[BEEF-vdW] Au₆Ni₂PdAgSr₂ in #5 (remark: doubtful: it includes the strain energy of another functional's geometry): formation energy from the elements = -0.34 eV/atom